DFT results

orthorhombic ScTi3C4 (Cmmm, orthorhombic) by GFN1-xTB (tight binding) -> cell volume per atom 10.0 Å³ per atom
orthorhombic Zn5S3SeTe (Imm2, orthorhombic), -1% biaxial strain in the (001) plane by DFT-PBEsol (remark: doubtful) -> hole effective mass (harmonic mean over directions) 0.451 mₑ
SiGe (P63/mmc) by DFT-PBEsol -> compression modulus 82 GPa
tetragonal NaMn2InS4 (I-42m, tetragonal) by SevenNet-l3i5 (machine-learned potential) -> Voigt–Reuss–Hill shear modulus 11.25 GPa, polycrystalline Young's modulus (Hill) 31.26 GPa, ν_VRH 0.390, longitudinal sound velocity vl (polycrystalline) 4.412 km/s, S-wave velocity of the polycrystalline material 1.875 km/s, θD^el 217.6 K
monoclinic CoCu (Cm, monoclinic) by EAM (force field) -> compression modulus 135 GPa
orthorhombic FeCoPdMn (Pmmm, orthorhombic) by DFT-PBEsol -> cell volume per atom 11.8 Å³ per atom
trigonal Co2Ag3Cu11 (P3m1, trigonal) by EAM (force field) (remark: without LO-TO splitting) -> highest-frequency Γ mode without LO–TO splitting 274 1/cm
SrSnPCl (R3m) by PET-OMat-S (machine-learned potential) (remark: doubtful: it relaxed to a cell whose proportions differ from the given one's by over 8%) -> cell volume per atom 33.1 Å³ per atom